Simulation summary

Calculations on ScNi2Si2 (space group I4/mmm, No. 139) with PBEsol + Boltzmann transport (remark: the same calculation in r2SCAN missed its lab check) yield an a-axis electron mean free path at 295 K, ρλ/ρ_ph of 5.63 nm, an electron mean free path λ along c at 295 K, from the ρλ product and the phonon-limited resistivity of 6.15 nm, an a-axis electron mean free path at 295 K (current-weighted average) of 6.59 nm and a current-weighted electron MFP along c at 295 K of 7.08 nm.

With RPBE + Boltzmann transport, we obtain for T1-Mo5Si3 (remark: the same calculation in r2SCAN missed its lab check; the mean free path is too short for Boltzmann transport to be reliable) an a-axis electron mean free path at 295 K, ρλ/ρ_ph of 3.43 nm, an electron mean free path λ along c at 295 K, from the ρλ product and the phonon-limited resistivity of 3.20 nm, an a-axis electron mean free path at 295 K (current-weighted average) of 3.85 nm and a current-weighted electron MFP along c at 295 K of 3.72 nm.

With RPBE + Boltzmann transport, we obtain for fluorite-type PtAl2 (remark: the same calculation in r2SCAN missed its lab check) a phonon-limited electron mean free path at 295 K, calculated as ρλ divided by the phonon-limited resistivity of 11.6 nm and a current-weighted electron mean free path at 295 K of 12.9 nm.

Calculations on ZrAu3 (space group Pmmn) (with the a axis shorter than b) with r2SCAN + SOC + Boltzmann transport (remark: the same calculation in r2SCAN missed its lab check) yield an a-axis electron mean free path at 295 K, ρλ/ρ_ph of 4.79 nm, a b-axis electron mean free path at 295 K, ρλ/ρ_ph of 4.05 nm, an electron mean free path λ along c at 295 K, from the ρλ product and the phonon-limited resistivity of 4.18 nm, an a-axis electron mean free path at 295 K (current-weighted average) of 5.23 nm, a current-weighted electron MFP along b at 295 K of 4.62 nm and a current-weighted electron MFP along c at 295 K of 4.60 nm.

Calculations on half-Heusler MgCuSn with r2SCAN + Boltzmann transport (remark: this method missed its lab check) yield a phonon-limited electron mean free path at 295 K, calculated as ρλ divided by the phonon-limited resistivity of 18.6 nm and a current-weighted electron mean free path at 295 K of 19.4 nm.

With r2SCAN + SOC + Boltzmann transport, we obtain for B2 RuAl (remark: the same calculation in r2SCAN missed its lab check) a phonon-limited electron mean free path at 295 K, calculated as ρλ divided by the phonon-limited resistivity of 8.23 nm and a current-weighted electron mean free path at 295 K of 8.92 nm.

Calculations on β-MgPd3 (space group Pm-3m, No. 221) with RPBE + Boltzmann transport (remark: the same calculation in r2SCAN missed its lab check) yield a phonon-limited electron mean free path at 295 K, calculated as ρλ divided by the phonon-limited resistivity of 9.05 nm and a current-weighted electron mean free path at 295 K of 13.2 nm.

With r2SCAN + SOC + Boltzmann transport, we obtain for L12 HfIr3 (remark: the same calculation in r2SCAN missed its lab check) a phonon-limited electron mean free path at 295 K, calculated as ρλ divided by the phonon-limited resistivity of 6.83 nm and a current-weighted electron mean free path at 295 K of 8.43 nm.

With RPBE + Boltzmann transport, we obtain for Au2Be (space group I4/mmm, No. 139) (remark: the same calculation in r2SCAN missed its lab check) an a-axis electron mean free path at 295 K, ρλ/ρ_ph of 9.80 nm, an electron mean free path λ along c at 295 K, from the ρλ product and the phonon-limited resistivity of 9.92 nm, an a-axis electron mean free path at 295 K (current-weighted average) of 10.4 nm and a current-weighted electron MFP along c at 295 K of 10.2 nm.

Calculations on B19 MoIr (space group Pmma) with r2SCAN + SOC + Boltzmann transport (remark: the same calculation in r2SCAN missed its lab check; the phonons aren't converged) yield an a-axis electron mean free path at 295 K, ρλ/ρ_ph of 5.20 nm, a b-axis electron mean free path at 295 K, ρλ/ρ_ph of 5.00 nm, an electron mean free path λ along c at 295 K, from the ρλ product and the phonon-limited resistivity of 6.47 nm, an a-axis electron mean free path at 295 K (current-weighted average) of 6.43 nm, a current-weighted electron MFP along b at 295 K of 5.94 nm and a current-weighted electron MFP along c at 295 K of 7.05 nm.

Calculations on RhBe (space group Pm-3m) with RPBE + Boltzmann transport (remark: the same calculation in r2SCAN missed its lab check) yield a phonon-limited electron mean free path at 295 K, calculated as ρλ divided by the phonon-limited resistivity of 8.34 nm and a current-weighted electron mean free path at 295 K of 9.08 nm.

Calculations on B2 RhZn with r2SCAN + SOC + Boltzmann transport (remark: the same calculation in r2SCAN missed its lab check) yield a phonon-limited electron mean free path at 295 K, calculated as ρλ divided by the phonon-limited resistivity of 14.5 nm and a current-weighted electron mean free path at 295 K of 16.1 nm.

With r2SCAN + SOC + Boltzmann transport, we obtain for BaAg5 (space group P6/mmm, No. 191) (remark: the same calculation in r2SCAN missed its lab check) an a-axis electron mean free path at 295 K, ρλ/ρ_ph of 5.34 nm, an electron mean free path λ along c at 295 K, from the ρλ product and the phonon-limited resistivity of 7.00 nm, an a-axis electron mean free path at 295 K (current-weighted average) of 6.76 nm and a current-weighted electron MFP along c at 295 K of 7.75 nm.

With r2SCAN + SOC + Boltzmann transport, we obtain for alpha-LiBi (remark: the same calculation in r2SCAN missed its lab check) an a-axis electron mean free path at 295 K, ρλ/ρ_ph of 7.02 nm, an electron mean free path λ along c at 295 K, from the ρλ product and the phonon-limited resistivity of 5.32 nm, an a-axis electron mean free path at 295 K (current-weighted average) of 7.25 nm and a current-weighted electron MFP along c at 295 K of 5.98 nm.

Calculations on orthorhombic Ni2Si with RPBE + Boltzmann transport (remark: the same calculation in r2SCAN missed its lab check) yield an a-axis electron mean free path at 295 K, ρλ/ρ_ph of 5.54 nm, a b-axis electron mean free path at 295 K, ρλ/ρ_ph of 6.15 nm, an electron mean free path λ along c at 295 K, from the ρλ product and the phonon-limited resistivity of 5.49 nm, an a-axis electron mean free path at 295 K (current-weighted average) of 6.64 nm, a current-weighted electron MFP along b at 295 K of 7.33 nm and a current-weighted electron MFP along c at 295 K of 6.14 nm.

Calculations on V2GaC MAX phase with r2SCAN + Boltzmann transport (remark: this method missed its lab check) yield an a-axis electron mean free path at 295 K, ρλ/ρ_ph of 5.67 nm, an electron mean free path λ along c at 295 K, from the ρλ product and the phonon-limited resistivity of 4.53 nm, an a-axis electron mean free path at 295 K (current-weighted average) of 6.21 nm and a current-weighted electron MFP along c at 295 K of 5.03 nm.